Computed values

GdTe2 (gadolinium ditelluride) [P4/nmm], (100) surface plane, 8.8 Å thick film
functional: DFT (r2SCAN)
EA: 4.54 eV